DFT (r2SCAN) predicts that Zn substituting for Ga in TlGaF6 in R-3 (1 in 4) has a unit cell dimension a of 5.114 angstrom, a unit-cell edge length c of 14.18 angstrom, an avg. dopant–NN distance (6 neighbors) of 1.935 angstrom and a change in average atomic volume of 0.419 %.

hybrid DFT (HSE06) gives Ba substituting for Sr (Ba_Sr) in H2 O2 Sr1 in No. 62 (on 1 of 8 sublattice sites) a unit cell dimension a of 10.07 angstrom, a b lattice parameter of 3.971 angstrom, a unit-cell edge length c of 6.089 angstrom, an avg. dopant–NN distance (11 neighbors) of 2.773 angstrom and a change in average atomic volume of 2.679 %.

N12 gives a K substitutional on Rb (next to 2 Br and 4 Cl) in Rb₄Cl₃Br in I4/mmm (1 in every 16 substituted) a calculated largest energy gap near the Fermi level of 4.810 eV and a calculated energy gap between occupied and unoccupied states of 4.810 eV.

DFT (r2SCAN) predicts that Pd substituting for Cu (Pd_Cu) (next to 6 Al and 6 Cu) in Ag2 Al3 Cu2 in No. 160 (on 1 of 8 sublattice sites) has a density of electronic states g(E) within roughly 0.4 eV on either side of the Fermi level of 0.271 states/eV per atom.

HISS gives Mg substituting for Sn (Mg_Sn) in Ca1 Ga2 Sn1 in No. 62 (on 1 of 8 sublattice sites) a density of electronic states g(E) within roughly 0.4 eV on either side of the Fermi level of 0.190 states/eV per atom.

hybrid DFT (HSE06) gives an ultrathin sheet of Co2 Nb1 Te3 in No. 11 (layer count 2) a density of electronic states g(E) within roughly 0.2 eV on either side of the Fermi level of 0.085 states/eV per atom and a largest local magnetic moment (spin contribution) of 2.004 μB.

DFT (r2SCAN) gives a neutral vacant Al site (Vac_Al) (12-fold site) in Al3 Co3 Nb1 Ta1 in No. 99 (relative to the pure elements, supercell of 32 atoms) a formation energy of 2.35 eV.

SG4 gives Y substituting for Pd in TaPd in P4/nmm (1 in 16) an energy of substitution of 2.41 eV.